monoclinic K2AgUCl8 [P2/m] | r2SCAN+U | effective mass of electrons 9.30 m_e
monoclinic C11H9N3O2 [P21] | r2SCAN+rVV10 | shortest H–N distance 1.01 Å | shortest C–H distance 1.08 Å | shortest C–O distance 1.23 Å | N–N nearest-neighbor distance 1.31 Å | shortest C–N distance 1.32 Å | C–C nearest-neighbor distance 1.35 Å
Y2NiSe [Cmcm] | r²SCAN | CIE 1976 lightness 71 | redness (a*) 1 | b* coordinate in CIELAB colour space 8 | metric chroma C*_ab 8
orthorhombic Au6ZnIn [Fmmm] | r²SCAN | optical reflectivity R at 450 nm 51 % | optical reflectivity R at 550 nm 78 % | optical reflectivity R at 633 nm 83 % | optical reflectivity R at 650 nm 84 %